First-principles data

Formula & Case & Functional & Remark & Pseudocubic short-axis length [Å] & Intermediate pseudocubic lattice parameter [Å] & Longest pseudocubic lattice parameter [Å] \\
\hline
monoclinic (P21/c) ZrO2 with Gd on 6.25% of the cation sites, Ge on 3.12% of the cation sites and compensating vacancies on 1.56% of the O sites & stress-free, one quasi-random Zr29Gd2GeO63 cell & GGA-PBEsol & not checked against measurements & 5.162 & 5.220 & 5.317 \\
HfO$_2$:Zr (75 cat%) in the monoclinic P21/c phase & zero pressure, one Zr$_{24}$Hf$_8$O$_{64}$ SQS & GGA-PBEsol & - & 5.120 & 5.202 & 5.289 \\
P42/nmc HfO$_2$ containing 6.25 cation% Al, 3.12 cation% Ce and compensating vacancies on 1.56% of O sites & zero pressure, one Hf$_{29}$Al$_2$CeO$_{63}$ SQS & HSE & not checked against measurements; the tetragonal cell is distorted, and is tetragonal only on average & 5.063 & 5.085 & 5.208 \\
tetragonal P42/nmc phase of Hf$_{0.5}$Zr$_{0.5}$O$_2$ with 3.12% of the O sublattice left vacant without charge compensation & epitaxially strained to the (111) plane of the polar phase at 0% biaxial strain, in its own lowest-energy orientation, single Hf$_{16}$Zr$_{16}$O$_{62}$ SQS & GGA-PBEsol & not checked against measurements & 5.050 & 5.051 & 5.171 \\
Ba:ZrO$_2$ in the antipolar Pbca phase, 3.12 cation% Ba, with compensating V_O on 1.56% of O sites & epitaxially strained to the (111) plane of the polar phase at 0% biaxial strain, in its own lowest-energy orientation, single Zr$_{31}$BaO$_{63}$ SQS & GGA-PBEsol & not checked against measurements & 5.040 & 5.106 & 5.273 \\
monoclinic (P21/c) Hf0.5Zr0.5O2 with Ti on 6.25% of the cation sites & clamped to the polar phase's (111) plane at 0% biaxial strain, in its own lowest orientation, one quasi-random Hf15Zr15Ti2O64 cell & r2SCAN+rVV10 & not checked against measurements; the monoclinic phase is strongly distorted & 5.054 & 5.162 & 5.387 \\
polar orthorhombic (Pca21) Hf0.5Zr0.5O2 with Y on 6.25% of the cation sites and compensating vacancies on 1.56% of the O sites & clamped to the polar phase's (111) plane at +2% biaxial strain, in its own lowest orientation, one quasi-random Hf15Zr15Y2O63 cell & LDA & not checked against measurements & 5.055 & 5.076 & 5.242 \\
monoclinic (P21/c) HfO2 with Y on 6.25% of the cation sites and Ta on 6.25% of the cation sites & clamped to the polar phase's (001) plane at 0% biaxial strain, in its own lowest orientation, one quasi-random Hf28Y2Ta2O64 cell & r²SCAN & not checked against measurements & 5.042 & 5.255 & 5.285 \\
Sr-doped monoclinic ZrO$_2$ (P21/c) with Sr on 3.12% of cation sites and charge-compensating vacancies on 1.56% of O sites & epitaxially strained to the (001) plane of the polar phase at +1% biaxial strain, in its own lowest-energy orientation, single Zr$_{31}$SrO$_{63}$ SQS & r²SCAN & not checked against measurements & 5.128 & 5.288 & 5.350 \\
tetragonal (P42/nmc) Hf0.5Zr0.5O2 with Al on 6.25% of the cation sites and compensating vacancies on 1.56% of the O sites & clamped to the polar phase's (001) plane at -1% biaxial strain, in its own lowest orientation, one quasi-random Hf15Zr15Al2O63 cell & GGA-PBEsol & not checked against measurements & 4.964 & 5.070 & 5.178 \\
monoclinic (P21/c) Hf0.5Zr0.5O2 with Ga on 6.25% of the cation sites and Ta on 6.25% of the cation sites & stress-free, one quasi-random Hf14Zr14Ga2Ta2O64 cell & GGA-PBEsol & not checked against measurements & 5.092 & 5.154 & 5.286 \\
Al/V co-substituted ZrO$_2$ (monoclinic, P21/c) with cation fractions of 9.38% and 9.38%, respectively & zero pressure, one Zr$_{26}$Al$_3$V$_3$O$_{64}$ SQS & r²SCAN & not checked against measurements & 5.088 & 5.105 & 5.375 \\
non-polar orthorhombic HfO$_2$ (space group Pbcn) doped with 6.25 cat.% Sc and charge-balanced by oxygen vacancies on 1.56% of oxygen sites & zero pressure, one Hf$_{30}$Sc$_2$O$_{63}$ SQS & GGA-PBEsol & not checked against measurements & 4.916 & 5.201 & 5.688 \\
tetragonal (P42/nmc) ZrO2 with Ca on 3.12% of the cation sites and compensating vacancies on 1.56% of the O sites & clamped to the polar phase's (111) plane at +2% biaxial strain, in its own lowest orientation, one quasi-random Zr31CaO63 cell & GGA-PBEsol & not checked against measurements; the tetragonal cell is distorted, and is tetragonal only on average & 5.115 & 5.116 & 5.221 \\
antipolar orthorhombic (Pbca) ZrO2 with Cd on 3.12% of the cation sites and compensating vacancies on 1.56% of the O sites & stress-free, one quasi-random Zr31CdO63 cell & r2SCAN+rVV10 & not checked against measurements & 5.033 & 5.103 & 5.263 \\
Pbca-ZrO$_2$ (antipolar orthorhombic polymorph) & -3% biaxial strain relative to the polar phase's (111) plane, lowest-energy orientation for this phase & GGA-PBEsol & not checked against measurements & 4.983 & 5.014 & 5.189 \\
tetragonal (P42/nmc) HfO2 with La on 12.5% of the cation sites and compensating vacancies on 3.12% of the O sites & clamped to the polar phase's (111) plane at 0% biaxial strain, in its own lowest orientation, one quasi-random Hf28La4O62 cell & LDA & not checked against measurements; the tetragonal cell is distorted, and is tetragonal only on average; nearer to cubic than to tetragonal & 5.083 & 5.099 & 5.134 \\
P42/nmc ZrO$_2$ containing 6.25 cation% Y, 6.25 cation% Ga and compensating vacancies on 3.12% of O sites & zero pressure, one Zr$_{28}$Y$_2$Ga$_2$O$_{62}$ SQS & GGA-PBEsol & not checked against measurements & 5.076 & 5.113 & 5.115 \\
Ti-doped polar orthorhombic HfO$_2$ (Pca2₁) with Ti on 6.25% of cation sites & epitaxially strained to the (001) plane of the polar phase at -3% biaxial strain, in its own lowest-energy orientation, single Hf$_{30}$Ti$_2$O$_{64}$ SQS & r²SCAN & not checked against measurements & 4.861 & 5.085 & 5.291 \\
t-phase Hf$_{0.5}$Zr$_{0.5}$O$_2$ (space group P42/nmc) & epitaxially strained to the (111) plane of the polar phase at -1% biaxial strain, in its own lowest-energy orientation, single Hf$_{16}$Zr$_{16}$O$_{64}$ SQS & LDA & not checked against measurements & 5.003 & 5.005 & 5.111 \\
antipolar orthorhombic (Pbca) HfO2 with Al on 6.25% of the cation sites and compensating vacancies on 1.56% of the O sites & clamped to the polar phase's (001) plane at -2% biaxial strain, in its own lowest orientation, one quasi-random Hf30Al2O63 cell & GGA-PBEsol & not checked against measurements & 4.898 & 5.114 & 5.193 \\
layer-ordered Ce-doped m-HfO$_2$ (P21/c, 12.5% of cations, consecutive cation planes filled in turn normal to the polar phase's a direction) & Hf$_{28}$Ce$_4$O$_{64}$ supercell, cell shape and volume relaxed to zero stress & r2SCAN+rVV10 & - & 5.148 & 5.226 & 5.293 \\
tetragonal P42/nmc Hf$_{0.5}$Zr$_{0.5}$O$_2$ with Ca substituting 9.38% of the cation sites and charge-compensating vacancies on 4.69% of the O sites & zero pressure, one Zr$_{15}$Hf$_{14}$Ca$_3$O$_{61}$ SQS & LDA & not checked against measurements; the tetragonal cell is distorted, and is tetragonal only on average; nearer to cubic than to tetragonal & 5.054 & 5.068 & 5.076 \\
antipolar orthorhombic (Pbca) ZrO2 with Ge on 12.5% of the cation sites, with the dopants filling adjacent cation planes in turn, normal to the polar phase's c axis & stress-free, Zr28Ge4O64 cell & r²SCAN & not checked against measurements & 5.032 & 5.035 & 5.252 \\